Relaxed structures from a DFT study of an ordered monolayer of the phosphonic acid C10H6F17O3P (R-PO(OH)2 → RPO3H* + ½ H2, R = 1H,1H,2H,2H-perfluorodecyl) on bare Ru(0001)

They can include metastable forms, forms that only their symmetry keeps from distorting, and reference structures, such as a clean host or a free molecule. Many lattices were held, and may come from another functional. Learned potentials proposed many of the starting structures, and made any amorphous part.

A slab (20 C, 34 F, 10 H, 6 O, 2 P and 40 Ru atoms), relaxed in rev-vdW-DF2 with the first 20 atoms held:
112
Lattice="-8.091 -4.6713 0 1.3485 -7.007 0 0 0 42" pbc="T T F"
Ru -6.742 -10.121 1
Ru -5.394 -7.786 1
Ru -2.697 -7.786 1
Ru -6.743 -5.45 1
Ru -4.045 -5.45 1
Ru -1.348 -5.45 1
Ru -5.394 -3.114 1
Ru -2.697 -3.114 1
Ru 0 -3.114 1
Ru -1.349 -0.779 1
Ru -6.743 -8.564 3.126
Ru -4.046 -8.564 3.126
Ru -5.394 -6.228 3.126
Ru -2.697 -6.228 3.126
Ru 0 -6.228 3.126
Ru -6.743 -3.893 3.126
Ru -4.046 -3.893 3.126
Ru -1.349 -3.893 3.126
Ru -2.697 -1.557 3.126
Ru 0 -1.557 3.126
Ru -6.741 -10.115 5.288
Ru -4.05 -10.119 5.286
Ru -5.398 -7.786 5.297
Ru -2.708 -7.788 5.26
Ru -6.738 -5.451 5.272
Ru -1.355 -5.458 5.263
Ru -4.049 -5.448 5.285
Ru -2.698 -3.118 5.272
Ru 0.007 -3.116 5.281
Ru -1.347 -0.784 5.259
Ru -4.024 -8.56 7.317
Ru -0.019 -6.261 7.318
Ru -1.344 -3.846 7.3
Ru -2.683 -1.574 7.301
Ru -0.028 -1.588 7.307
Ru -5.408 -10.906 7.353
Ru -6.752 -8.553 7.394
Ru -5.394 -6.241 7.364
Ru -2.696 -6.247 7.353
Ru -4.026 -3.844 7.354
O -6.994 -4.051 9.542
O -3.852 -3.759 9.524
O -6.83 -8.749 9.624
O -0.056 -6.319 9.559
O -2.666 -6.092 9.56
O -5.209 -5.936 9.703
H -1.011 -6.043 9.774
H -5.981 -5.269 9.778
P -6.809 -10.198 10.065
P -3.804 -5.181 10.057
H 0.143 -0.882 11.609
H -3.35 -7.345 11.792
C -6.847 -10.385 11.859
C -3.705 -5.184 11.858
H -2.709 -4.784 12.12
H -5.863 -10.05 12.228
H -0.115 -7.396 12.184
C 0.96 -7.175 12.262
H 0.491 -5.03 12.285
H -4.453 -4.49 12.272
H -4.97 -6.88 12.356
C -3.905 -6.607 12.397
F 0.491 -2.758 13.596
C 0.066 -0.422 13.685
C -3.417 -6.726 13.823
F -6.644 -4.971 13.751
F -2.956 -9.059 13.857
F -2.039 -6.555 13.864
F -1.604 -2.112 13.905
F -5.051 -8.422 14.155
C -0.304 -1.838 14.238
C -3.748 -8.114 14.46
F 0.884 -6.486 14.537
F -3.961 -5.742 14.618
F -1.186 -4.156 15.727
C -0.157 -1.989 15.794
F -7.072 -8.712 15.942
C -3.589 -8.177 16.017
F -4.618 -10.34 16.067
F -7.069 -6.085 16.173
F -3.753 -3.21 16.227
C -0.16 -3.472 16.319
F -2.415 -7.574 16.362
F -1.187 -1.305 16.365
C -3.577 -9.633 16.604
F -4.617 -7.466 16.559
F 0.627 -5.822 17.781
C -0.307 -3.605 17.878
F -1.552 -5.617 18.106
F -4.272 -4.972 18.082
C -3.704 -9.702 18.165
F -1.473 -3.02 18.267
C -0.332 -5.085 18.406
F -4.832 -9.042 18.548
F -7.352 -7.616 18.463
F -6.412 -4.624 18.53
F -2.621 -9.075 18.712
C -5.146 -4.158 18.739
F -0.053 -7.602 19.83
C -0.106 -5.206 19.957
F -6.868 -9.74 20.222
F -4.968 -6.643 20.213
C -4.835 -4.244 20.271
F -3.488 -4.167 20.446
F -1.912 -6.683 20.561
C -0.566 -6.579 20.552
F -0.781 -4.215 20.606
C -5.333 -5.567 20.947
F -5.424 -3.198 20.923
F -6.676 -5.565 21.082
F -0.121 -6.673 21.823
F -4.775 -5.666 22.173

A slab (20 C, 34 F, 10 H, 6 O, 2 P and 40 Ru atoms), relaxed in rev-vdW-DF2 with the first 20 atoms held:
112
Lattice="1.3485 11.6784 0 -5.394 0 0 0 0 42" pbc="T T F"
Ru -2.697 1.557 1
Ru 0 1.557 1
Ru -4.045 3.893 1
Ru -1.348 3.893 1
Ru -2.697 6.228 1
Ru 0 6.228 1
Ru -4.045 8.564 1
Ru -1.349 8.564 1
Ru -2.697 10.9 1
Ru 0 10.9 1
Ru -4.045 0.779 3.126
Ru -1.349 0.779 3.126
Ru -2.697 3.114 3.126
Ru 0 3.114 3.126
Ru -4.045 5.45 3.126
Ru -1.349 5.45 3.126
Ru -2.697 7.786 3.126
Ru 0 7.786 3.126
Ru -4.045 10.121 3.126
Ru -1.349 10.121 3.126
Ru 0 1.548 5.26
Ru -2.695 1.559 5.259
Ru -4.045 3.886 5.265
Ru -1.345 3.894 5.275
Ru -2.689 6.231 5.275
Ru 0 6.23 5.268
Ru -4.05 8.567 5.27
Ru -1.349 8.563 5.273
Ru -2.689 10.903 5.273
Ru -0.007 10.906 5.274
Ru -4.025 0.804 7.308
Ru -1.367 0.799 7.311
Ru -2.693 3.074 7.309
Ru -4.021 5.446 7.316
Ru -1.336 5.471 7.344
Ru -0.006 7.792 7.295
Ru -4.055 10.157 7.323
Ru 0.004 3.081 7.362
Ru -2.718 7.785 7.35
Ru -1.349 10.136 7.363
O 0.045 3.234 9.514
O -1.168 5.553 9.491
O -3.991 5.349 9.573
O -3.013 7.821 9.646
O -1.451 9.912 9.597
O -3.982 10.216 9.592
H -3.732 6.291 9.823
H 0.477 9.948 9.823
P -0.029 4.672 9.998
P -2.739 9.255 10.091
H -2.571 11.61 11.572
C -0.068 4.671 11.802
H -0.548 6.8 11.866
C -2.822 9.446 11.883
H -1.045 4.234 12.075
H -4.681 3.987 12.169
H -3.879 9.321 12.177
H -4.258 6.415 12.327
C -2.293 10.833 12.303
C 0.089 6.074 12.399
H -2.258 8.638 12.371
H -1.195 10.827 12.376
F -3.625 1.823 13.243
F 1.145 11.382 13.514
C -2.876 11.227 13.643
F -0.454 8.445 13.806
C -0.308 6.077 13.864
F -1.671 5.848 13.989
C -3.647 0.869 14.236
F 0.339 5.065 14.53
F -2.358 0.613 14.598
C 0.027 7.414 14.589
F -4.008 7.526 14.626
F -2.663 10.231 14.568
F -0.08 2.196 14.968
C -4.44 1.456 15.464
F -2.993 3.333 15.676
F -1.884 7.842 15.92
C -0.553 7.58 16.035
F 0.328 9.794 16.037
F -4.948 0.424 16.196
C -3.576 2.349 16.426
F -0.39 6.41 16.711
C 0.105 8.734 16.867
F -2.6 1.57 16.977
F -0.041 3.708 17.091
F -4.1 8.283 17.358
C -4.395 2.994 17.607
F -1.763 10.035 17.58
F -3.131 5.012 17.788
C -0.78 9.226 18.069
F -4.894 1.979 18.371
C -3.559 3.95 18.535
F 0.896 10.865 18.524
F -1.349 8.138 18.664
F -2.471 3.272 19.005
C 0.033 10.016 19.155
F -0.054 5.191 19.326
F -2.718 0.248 19.449
C -4.352 4.507 19.77
F 0.75 9.12 19.893
F -3.155 6.579 20.003
C -0.86 10.859 20.126
F -4.761 3.467 20.551
F -1.89 10.079 20.571
C -3.544 5.483 20.688
F -0.361 0.439 20.998
F -2.454 4.876 21.206
C -0.11 11.423 21.378
F -4.348 5.87 21.703
F -2.294 0.578 22.036
F 0.261 10.433 22.215

A slab (20 C, 34 F, 10 H, 6 O, 2 P and 40 Ru atoms), relaxed in rev-vdW-DF2 with the first 20 atoms held:
112
Lattice="-8.091 -4.6713 0 1.3485 -7.007 0 0 0 42" pbc="T T F"
Ru -6.742 -10.121 1
Ru -5.394 -7.786 1
Ru -2.697 -7.786 1
Ru -6.743 -5.45 1
Ru -4.045 -5.45 1
Ru -1.348 -5.45 1
Ru -5.394 -3.114 1
Ru -2.697 -3.114 1
Ru 0 -3.114 1
Ru -1.349 -0.779 1
Ru -6.743 -8.564 3.126
Ru -4.046 -8.564 3.126
Ru -5.394 -6.228 3.126
Ru -2.697 -6.228 3.126
Ru 0 -6.228 3.126
Ru -6.743 -3.893 3.126
Ru -4.046 -3.893 3.126
Ru -1.349 -3.893 3.126
Ru -2.697 -1.557 3.126
Ru 0 -1.557 3.126
Ru -6.742 -10.121 5.286
Ru -5.397 -7.792 5.274
Ru -2.698 -7.789 5.28
Ru -6.75 -5.456 5.264
Ru -4.047 -5.452 5.262
Ru -1.344 -5.46 5.268
Ru -5.396 -3.126 5.267
Ru -2.7 -3.114 5.277
Ru -0.004 -3.115 5.285
Ru -1.352 -0.781 5.286
Ru -4.037 -8.539 7.314
Ru -5.372 -6.226 7.318
Ru -2.738 -6.247 7.312
Ru -4.064 -3.917 7.307
Ru -1.384 -3.916 7.34
Ru 0.022 -1.555 7.311
Ru -6.733 -8.517 7.362
Ru -0.001 -6.247 7.359
Ru -6.725 -3.913 7.371
Ru -2.701 -1.574 7.37
O -5.464 -10.793 9.516
O -1.734 -4.19 9.496
O -2.643 -1.766 9.478
O -6.705 -8.477 9.555
O 0.089 -6.007 9.669
H -0.705 -5.357 9.763
P -6.598 -9.934 10.046
P -1.96 -2.868 10.278
H 0.235 -2.822 10.359
O -0.544 -2.421 10.865
H -3.967 -3.569 11.291
C -3.046 -3.117 11.701
C -6.494 -9.9 11.842
H -3.318 -2.091 12.004
H -0.39 -0.295 12.026
H -5.639 -9.253 12.104
H -6.725 -4.752 12.093
H 0.686 -4.743 12.229
C -6.335 -11.314 12.403
F -4.027 -5.694 12.385
F -1.858 -6.125 12.455
C -2.533 -3.867 12.938
C -2.855 -5.356 13.034
H -1.443 -3.769 13.054
H -2.973 -3.386 13.823
C -6.403 -11.309 13.913
F -6.794 -6.474 13.992
F -0.908 -1.621 14.049
F 0.567 -5.95 14.336
F -2.149 -7.962 14.439
F -4.349 -7.729 14.443
F -5.306 -10.671 14.463
C -7.828 -5.737 14.505
C -3.036 -5.741 14.543
F -4.167 -5.083 14.95
C -3.186 -7.239 14.963
F -1.962 -5.234 15.232
F 0.319 -3.546 15.959
C -7.778 -5.837 16.07
F -4.468 -2.799 16.377
F -1.611 -2.52 16.373
C -3.161 -7.425 16.539
F -6.475 -5.709 16.451
F 0.945 -7.148 16.613
C -0.27 -2.51 16.629
F -5.074 -8.813 16.751
F -1.864 -7.31 16.942
C -3.744 -8.791 17.047
F -3.885 -6.43 17.122
F 0.17 -5.091 18.214
F -1.895 -4.292 18.23
C -0.071 -2.724 18.171
F -6.831 -7.347 18.459
F -5.374 -10.637 18.619
C -3.577 -9.034 18.594
F -4.641 -4.393 18.642
C -0.628 -4.096 18.698
F -0.701 -1.708 18.831
F -2.252 -8.973 18.913
C -5.466 -3.41 19.1
F -4.238 -8.042 19.262
F -2.043 -6.175 20.229
C -0.674 -4.202 20.261
F 0.116 -6.462 20.539
C -5.548 -3.553 20.658
F -1.678 -3.409 20.727
C -0.931 -5.651 20.796
F 0.508 -3.769 20.786
F -5.846 -4.842 20.947
F -5.168 -9.771 21.166
F -4.372 -3.237 21.242
F -1.112 -5.594 22.134

A slab (20 C, 34 F, 10 H, 6 O, 2 P and 40 Ru atoms), relaxed in rev-vdW-DF2 with the first 20 atoms held:
112
Lattice="-8.091 -4.6713 0 1.3485 -7.007 0 0 0 42" pbc="T T F"
Ru -6.742 -10.121 1
Ru -5.394 -7.786 1
Ru -2.697 -7.786 1
Ru -6.743 -5.45 1
Ru -4.045 -5.45 1
Ru -1.348 -5.45 1
Ru -5.394 -3.114 1
Ru -2.697 -3.114 1
Ru 0 -3.114 1
Ru -1.349 -0.779 1
Ru -6.743 -8.564 3.126
Ru -4.046 -8.564 3.126
Ru -5.394 -6.228 3.126
Ru -2.697 -6.228 3.126
Ru 0 -6.228 3.126
Ru -6.743 -3.893 3.126
Ru -4.046 -3.893 3.126
Ru -1.349 -3.893 3.126
Ru -2.697 -1.557 3.126
Ru 0 -1.557 3.126
Ru -6.743 -10.124 5.28
Ru -5.392 -7.785 5.279
Ru -2.698 -7.788 5.28
Ru -4.042 -5.451 5.275
Ru -1.347 -5.45 5.279
Ru -6.741 -5.448 5.27
Ru -5.391 -3.115 5.273
Ru -2.695 -3.113 5.269
Ru 0.004 -3.116 5.275
Ru -1.346 -0.78 5.273
Ru -6.733 -8.574 7.341
Ru -2.687 -6.238 7.341
Ru -6.738 -3.916 7.312
Ru -4.066 -3.864 7.309
Ru -2.692 -1.58 7.312
Ru -0.021 -1.528 7.309
Ru -4.024 -8.602 7.362
Ru 0.022 -6.266 7.363
Ru -5.409 -6.192 7.355
Ru -1.365 -3.856 7.354
O -6.598 -8.638 9.516
O -2.553 -6.301 9.517
O -5.59 -6.234 9.493
O -1.546 -3.898 9.492
O -4.116 -8.312 9.829
H -3.393 -7.585 9.848
O -0.072 -5.975 9.828
H 0.652 -5.249 9.848
P -5.567 -7.643 10.075
P -1.523 -5.306 10.075
H -3.907 -4.552 11.469
H 0.14 -2.212 11.467
H -2.785 -3.204 11.749
C -5.87 -7.496 11.844
H -6.826 -5.539 11.75
C -1.825 -5.159 11.844
C -7.077 -6.563 12.062
C -3.034 -4.229 12.063
H -6.051 -8.505 12.254
H -4.972 -7.093 12.34
H -2.003 -6.168 12.254
H -0.928 -4.754 12.339
F -1.646 -1.251 13.249
F -5.692 -3.588 13.251
F -2.842 -8.978 13.376
F 1.204 -6.642 13.374
C -7.471 -6.563 13.525
C -3.426 -4.227 13.526
F -3.881 -5.484 13.882
C -4.542 -3.194 13.891
F 0.164 -3.148 13.88
C -0.496 -0.858 13.889
F -6.376 -6.308 14.313
F -2.33 -3.971 14.313
F -5.752 -9.401 15.236
F -1.706 -7.065 15.234
F -4.246 -7.783 15.316
F -0.201 -5.447 15.312
C -4.817 -3.035 15.43
C -0.771 -0.699 15.428
C -4.584 -9.006 15.817
C -0.539 -6.669 15.814
F -5.17 -4.257 15.917
F -1.124 -1.92 15.916
F -7.704 -4.978 16.026
F -3.658 -2.644 16.028
F -6.992 -7.97 17.078
F -2.946 -5.632 17.077
C -4.784 -8.842 17.37
C -0.738 -6.505 17.367
F -5.369 -6.528 17.48
F -1.323 -4.191 17.479
C -5.847 -7.767 17.788
C -1.801 -5.43 17.786
F -5.148 -10.043 17.907
F -3.592 -8.466 17.904
F -1.102 -7.706 17.905
F 0.453 -6.129 17.902
F -3.818 -3.763 19.026
F 0.227 -1.427 19.026
C -6.201 -7.793 19.322
C -2.154 -5.457 19.321
F -7.092 -8.794 19.552
F -3.045 -6.458 19.551
C -6.848 -6.467 19.841
C -2.8 -4.13 19.839
F -5.946 -5.465 19.897
F -1.9 -3.127 19.893
F -5.087 -8.035 20.068
F -1.04 -5.7 20.066
F -7.336 -6.675 21.083
F -3.286 -4.337 21.082

A slab (10 C, 17 F, 5 H, 3 O, 1 P and 24 Ru atoms), relaxed in rev-vdW-DF2 with the first 12 atoms held:
60
Lattice="-1.3485 7.007 0 -5.394 0 0 0 0 42" pbc="T T F"
Ru -5.394 1.557 1
Ru -2.697 1.557 1
Ru -4.045 3.893 1
Ru -1.349 3.893 1
Ru -5.394 6.228 1
Ru -2.697 6.228 1
Ru -4.045 0.779 3.126
Ru -1.349 0.779 3.126
Ru -5.394 3.114 3.126
Ru -2.697 3.114 3.126
Ru -4.045 5.45 3.126
Ru -1.349 5.45 3.126
Ru -2.694 6.231 5.249
Ru -5.397 1.553 5.27
Ru -2.69 1.558 5.281
Ru -4.04 3.892 5.273
Ru -1.352 3.89 5.272
Ru -5.393 6.221 5.261
Ru -4.047 0.745 7.333
Ru -5.399 3.163 7.303
Ru -4.056 5.438 7.307
Ru -1.341 5.434 7.307
Ru -1.337 0.768 7.365
Ru -2.706 3.147 7.366
O -2.839 3.079 9.547
O -3.916 0.722 9.622
O -1.39 0.898 9.575
H -4.842 1.008 9.863
P -2.632 1.662 10.052
H -2.84 6.787 11.796
C -2.602 1.678 11.859
F -5.239 5.854 12.046
H -1.926 2.509 12.119
H -3.594 1.972 12.238
C -2.088 0.376 12.506
C -4.533 6.487 13.048
F -2.983 4.709 13.311
H -1.431 0.627 13.352
F -5.32 3.509 13.568
F -4.11 0.218 13.77
C -3.946 5.4 14.004
C -4.952 4.347 14.591
F -3.338 6.063 15.037
F -6.063 4.985 15.055
F -3.286 2.789 15.291
F -0.56 1.709 15.411
C -4.369 3.482 15.766
C -5.373 2.451 16.399
F -4.076 0.467 16.703
F -3.97 4.32 16.763
F -0.955 3.146 17.049
C -4.685 1.46 17.416
F -1.376 0.344 17.736
F -3.738 2.129 18.134
C -0.29 0.807 18.425
F -6.28 5.531 18.45
C -6.442 6.615 19.239
F -0.694 1.751 19.322
F -5.248 6.944 19.782
F -1.908 6.301 20.232

A slab (10 C, 17 F, 5 H, 3 O, 1 P and 24 Ru atoms), relaxed in rev-vdW-DF2 with the first 12 atoms held:
60
Lattice="-1.3485 7.007 0 -5.394 0 0 0 0 42" pbc="T T F"
Ru -5.394 1.557 1
Ru -2.697 1.557 1
Ru -4.045 3.893 1
Ru -1.349 3.893 1
Ru -5.394 6.228 1
Ru -2.697 6.228 1
Ru -4.045 0.779 3.126
Ru -1.349 0.779 3.126
Ru -5.394 3.114 3.126
Ru -2.697 3.114 3.126
Ru -4.045 5.45 3.126
Ru -1.349 5.45 3.126
Ru -5.391 1.553 5.262
Ru -2.694 1.554 5.252
Ru -4.039 3.892 5.275
Ru -1.351 3.887 5.26
Ru -5.39 6.225 5.275
Ru -2.702 6.222 5.271
Ru -4.063 0.78 7.312
Ru -1.324 0.777 7.312
Ru -5.401 3.089 7.314
Ru -1.335 5.484 7.312
Ru -2.684 3.094 7.371
Ru -4.052 5.463 7.373
O -2.601 3.213 9.484
O -3.93 5.459 9.493
H -5.716 3.282 9.626
H -4.368 1.212 10.21
P -3.585 4.141 10.202
C -5.108 3.241 10.56
H -0.597 1.326 10.925
C -4.979 1.766 10.945
H -5.713 3.803 11.29
O -2.869 4.472 11.593
F -5.806 6.203 11.893
H -3.336 5.126 12.152
C -4.386 1.522 12.321
F -3.003 1.593 12.312
C -4.766 0.116 12.865
F -0.729 0.108 13.046
F -4.84 2.455 13.231
F -4.238 6.05 13.871
F -1.369 4.697 14.124
C -5.428 6.657 14.2
F -3.808 0.722 14.986
C -6.275 5.614 15.013
F -4.575 4.018 15.517
F -1.92 6.264 15.616
C -5.466 4.853 16.121
F -1.923 3.346 16.35
F -4.781 5.772 16.864
F -5.157 1.944 17.072
C -0.977 4.001 17.087
C -5.577 2.933 17.911
F -1.603 4.848 17.955
F -4.488 3.535 18.477
F -2.112 1.665 18.56
C -0.992 2.238 19.055
F -5.609 1.273 19.598
F -1.333 3.112 20.024

A slab (10 C, 17 F, 5 H, 3 O, 1 P and 24 Ru atoms), relaxed in rev-vdW-DF2 with the first 12 atoms held:
60
Lattice="-1.3485 7.007 0 -5.394 0 0 0 0 42" pbc="T T F"
Ru -5.394 1.557 1
Ru -2.697 1.557 1
Ru -4.045 3.893 1
Ru -1.349 3.893 1
Ru -5.394 6.228 1
Ru -2.697 6.228 1
Ru -4.045 0.779 3.126
Ru -1.349 0.779 3.126
Ru -5.394 3.114 3.126
Ru -2.697 3.114 3.126
Ru -4.045 5.45 3.126
Ru -1.349 5.45 3.126
Ru -4.042 3.897 5.25
Ru -5.39 1.557 5.27
Ru -2.699 1.555 5.269
Ru -1.347 3.886 5.262
Ru -5.386 6.228 5.28
Ru -2.7 6.224 5.271
Ru -1.353 0.828 7.302
Ru -5.405 3.104 7.307
Ru -2.688 3.099 7.307
Ru -1.351 5.415 7.336
Ru -4.054 0.81 7.354
Ru -4.034 5.442 7.373
O -4.205 0.749 9.504
O -1.225 5.392 9.644
O -4.09 5.596 9.602
H -2.155 5.673 9.876
P -5.345 6.351 10.05
H -2.654 1.145 11.569
C -5.398 6.458 11.85
H -6.443 6.689 12.119
H -5.169 5.471 12.277
C -3.093 0.546 12.383
F -4.83 2.163 12.579
H -2.273 0.099 12.964
F -2.349 3.32 12.989
C -3.847 1.499 13.289
C -2.934 2.564 13.974
F -4.488 0.789 14.285
F -4.631 4.21 14.315
F -1.949 1.885 14.642
F -2.316 5.468 14.652
C -3.646 3.529 14.986
C -2.706 4.608 15.645
F -4.224 2.78 15.962
F -1.599 4.003 16.164
F -4.439 6.122 16.262
F -0.354 0.139 16.559
C -3.38 5.441 16.796
C -2.419 6.469 17.5
F -2.461 1.396 17.553
F -3.838 4.587 17.754
F -1.553 5.77 18.293
C -1.818 0.522 18.379
F -5.283 1.935 18.595
F -4.089 6.904 19.168
C -0.889 1.37 19.31
F -1.629 2.353 19.871
F -0.359 0.614 20.291

A slab (10 C, 17 F, 5 H, 3 O, 1 P and 28 Ru atoms), relaxed in rev-vdW-DF2 with the first 14 atoms held:
64
Lattice="-5.394 -4.6713 0 1.3485 -7.007 0 0 0 42" pbc="T T F"
Ru -4.045 -10.121 1
Ru -2.697 -7.786 1
Ru 0 -7.786 1
Ru -4.045 -5.45 1
Ru -1.348 -5.45 1
Ru -2.697 -3.114 1
Ru 0 -3.114 1
Ru -4.045 -8.564 3.126
Ru -1.348 -8.564 3.126
Ru -2.697 -6.228 3.126
Ru 0 -6.228 3.126
Ru -4.045 -3.893 3.126
Ru -1.348 -3.893 3.126
Ru 0 -1.557 3.126
Ru -4.049 -10.112 5.271
Ru -2.695 -7.796 5.28
Ru 0.003 -7.787 5.282
Ru -4.046 -5.455 5.279
Ru -1.345 -5.449 5.264
Ru -2.689 -3.111 5.271
Ru -0.001 -3.117 5.267
Ru -2.69 -6.194 7.321
Ru 0.012 -6.234 7.327
Ru -4.05 -3.946 7.321
Ru -1.364 -3.923 7.33
Ru 0.011 -1.541 7.325
Ru -4.068 -8.57 7.381
Ru -1.331 -8.567 7.373
O -3.973 -8.775 9.484
O -1.381 -8.622 9.479
H -2.791 -6.017 9.854
P -2.695 -8.363 10.229
C -2.82 -6.649 10.767
F -1.707 -3.992 10.995
H -3.822 -6.526 11.212
H -0.714 -6.37 11.297
H -2.508 -10.042 11.67
O -2.644 -9.073 11.65
C -1.713 -6.242 11.746
C -1.878 -4.785 12.106
F -3.195 -4.561 12.545
F -0.862 -2.009 12.508
H -1.761 -6.846 12.664
F 0.348 -4.499 12.829
C -0.936 -4.278 13.238
C -1.078 -2.766 13.629
F 1.11 -6.984 14.098
F -2.353 -2.557 14.069
F -4.207 -7.028 14.236
F -1.18 -5.043 14.349
C -0.083 -2.267 14.738
C -0.338 -0.783 15.198
F -3.389 -9.662 15.564
F -0.254 -7.697 15.703
F -0.19 -3.072 15.831
F -3.458 -5.089 15.856
C -4.739 -4.931 16.299
C -3.592 -10.43 16.674
F 0.527 -5.574 17.122
F -4.911 -5.678 17.428
F -2.686 -3.016 17.414
C -2.63 -9.886 17.782
F -2.893 -8.571 17.958
F -2.824 -10.528 18.953

A slab (10 C, 17 F, 5 H, 3 O, 1 P and 28 Ru atoms), relaxed in rev-vdW-DF2 with the first 14 atoms held:
64
Lattice="-5.394 -4.6713 0 1.3485 -7.007 0 0 0 42" pbc="T T F"
Ru -4.045 -10.121 1
Ru -2.697 -7.786 1
Ru 0 -7.786 1
Ru -4.045 -5.45 1
Ru -1.348 -5.45 1
Ru -2.697 -3.114 1
Ru 0 -3.114 1
Ru -4.045 -8.564 3.126
Ru -1.348 -8.564 3.126
Ru -2.697 -6.228 3.126
Ru 0 -6.228 3.126
Ru -4.045 -3.893 3.126
Ru -1.348 -3.893 3.126
Ru 0 -1.557 3.126
Ru -4.049 -10.118 5.265
Ru -2.693 -7.798 5.276
Ru 0.001 -7.786 5.261
Ru -1.344 -5.451 5.282
Ru -4.047 -5.446 5.276
Ru -2.693 -3.121 5.28
Ru 0.008 -3.112 5.273
Ru -4.04 -8.565 7.319
Ru -1.331 -8.544 7.321
Ru 0.001 -6.262 7.32
Ru -0.016 -1.553 7.32
Ru -2.701 -6.276 7.351
Ru -4.076 -3.882 7.365
Ru -1.31 -3.88 7.369
O -4 -3.966 9.508
O -1.37 -3.884 9.537
O -2.684 -6.103 9.7
H -1.805 -6.537 9.831
P -2.675 -4.485 10.04
F -0.389 -6.433 11.569
C -2.751 -4.343 11.84
H -3.088 -3.307 12.018
H -3.559 -5.002 12.19
H -0.621 -3.997 12.182
C -1.455 -4.564 12.628
C -1.012 -6.013 12.734
F -2.082 -6.867 12.934
F -0.399 -1.241 13.068
H -1.607 -4.188 13.65
F -4.309 -10.122 13.712
C -0.027 -6.231 13.926
C 0.466 -7.684 14.215
F -0.596 -8.43 14.643
F -3.929 -5.217 14.687
F -0.667 -5.794 15.058
F 0.114 -3.107 15.187
C -5.134 -5.406 15.31
F -2.842 -7.521 15.941
C 0.301 -2.092 16.083
F -3.96 -11.416 16.22
C -3.743 -7.031 16.84
F -0.72 -2.096 16.987
F -3.265 -5.856 17.346
F -2.103 -9.587 17.549
F 0.664 -4.392 17.634
C -3.892 -8.053 18.017
C -2.546 -8.707 18.472
F -1.603 -7.756 18.668
F -4.431 -7.41 19.09
F -2.75 -9.368 19.631

A slab (10 C, 17 F, 5 H, 3 O, 1 P and 28 Ru atoms), relaxed in rev-vdW-DF2 with the first 14 atoms held:
64
Lattice="-5.394 -4.6713 0 1.3485 -7.007 0 0 0 42" pbc="T T F"
Ru -4.045 -10.121 1
Ru -2.697 -7.786 1
Ru 0 -7.786 1
Ru -4.045 -5.45 1
Ru -1.348 -5.45 1
Ru -2.697 -3.114 1
Ru 0 -3.114 1
Ru -4.045 -8.564 3.126
Ru -1.348 -8.564 3.126
Ru -2.697 -6.228 3.126
Ru 0 -6.228 3.126
Ru -4.045 -3.893 3.126
Ru -1.348 -3.893 3.126
Ru 0 -1.557 3.126
Ru -4.045 -10.132 5.277
Ru -2.695 -7.783 5.261
Ru -0.004 -7.778 5.276
Ru -1.349 -5.452 5.266
Ru -4.038 -5.448 5.272
Ru -2.692 -3.118 5.279
Ru 0.004 -3.119 5.28
Ru -1.335 -8.563 7.324
Ru -4.048 -8.533 7.321
Ru -2.715 -6.244 7.328
Ru -1.34 -3.875 7.325
Ru -0.001 -1.605 7.324
Ru -0.023 -6.231 7.377
Ru -4.033 -3.878 7.37
O -2.828 -10.458 9.444
O 0.025 -6.3 9.494
H -4.754 -6.306 9.903
P -4.023 -11.035 10.224
C -4.958 -5.683 10.797
F -2.765 -7.666 10.999
H -2.88 -5.128 11.213
H -0.441 -1.433 11.311
O -4.149 -10.32 11.639
H -4.424 -9.38 11.648
C -3.728 -5.622 11.717
C -3.286 -7.013 12.091
F -4.401 -7.766 12.505
F -1.249 -9.124 12.569
H -3.959 -5.057 12.633
F -1.188 -6.294 12.939
C -2.269 -7.069 13.269
C -1.74 -8.484 13.674
F -0.745 -1.254 14.115
F -2.79 -9.205 14.167
F -2.892 -6.518 14.357
F -2.054 -3.836 14.71
C -0.59 -8.459 14.754
F 0.398 -3.503 15.432
F -0.789 -7.434 15.627
C -1.869 -2.79 15.57
C -0.515 -3.022 16.324
F -2.879 -2.776 16.487
F -0.063 -1.833 16.819
F -4.263 -10.254 17.035
F -1.482 -5.058 17.147
C -0.645 -4.04 17.511
C 0.71 -4.685 17.95
F -3.737 -8.402 18.108
F -1.173 -3.394 18.587
F 0.533 -5.323 19.127

A slab (10 C, 17 F, 5 H, 3 O, 1 P and 28 Ru atoms), relaxed in rev-vdW-DF2 with the first 14 atoms held:
64
Lattice="-5.394 -4.6713 0 1.3485 -7.007 0 0 0 42" pbc="T T F"
Ru -4.045 -10.121 1
Ru -2.697 -7.786 1
Ru 0 -7.786 1
Ru -4.045 -5.45 1
Ru -1.348 -5.45 1
Ru -2.697 -3.114 1
Ru 0 -3.114 1
Ru -4.045 -8.564 3.126
Ru -1.348 -8.564 3.126
Ru -2.697 -6.228 3.126
Ru 0 -6.228 3.126
Ru -4.045 -3.893 3.126
Ru -1.348 -3.893 3.126
Ru 0 -1.557 3.126
Ru -4.04 -10.121 5.265
Ru -2.695 -7.789 5.278
Ru 0.002 -7.786 5.28
Ru -4.044 -5.446 5.268
Ru -1.349 -5.445 5.277
Ru -2.697 -3.12 5.263
Ru 0.002 -3.121 5.286
Ru -1.358 -8.539 7.318
Ru -0.01 -6.256 7.319
Ru -2.667 -6.227 7.321
Ru -4.047 -3.903 7.323
Ru -4.01 -8.582 7.369
Ru -1.38 -3.903 7.374
Ru 0.001 -1.522 7.351
O -4.045 -8.524 9.541
O -1.282 -3.853 9.531
O -0.044 -1.676 9.688
H -4.626 -5.833 9.909
P 0.029 -3.288 10.048
F -4.005 -5.146 11.813
C 0.003 -3.415 11.851
H 0.045 -4.5 12.046
H -3.277 -7.547 12.14
H -0.981 -3.068 12.193
C -4.253 -7.41 12.633
C -4.454 -5.92 12.881
F -0.391 -0.945 13.063
H -4.185 -7.89 13.621
F -2.835 -3.258 13.601
F -2.364 -5.795 13.984
C -3.676 -5.428 14.138
F -3.61 -10.4 14.221
C -3.706 -3.891 14.445
F -4.192 -6.082 15.229
F -2.21 -8.259 15.375
F -1.501 -2.026 15.711
C -3.306 -3.56 15.931
C -1.448 -9.101 16.135
F -2.311 -4.407 16.324
F -3.051 -10.762 16.721
F -0.595 -6.549 16.84
C -1.521 -8.616 17.626
F -2.812 -8.27 17.906
C -0.585 -7.392 17.917
F -0.667 -0.85 18.109
F -2.502 -2.634 18.448
F -2.129 -5.876 18.968
C -0.979 -6.552 19.174
F 0.005 -5.659 19.424
F -1.123 -7.359 20.249
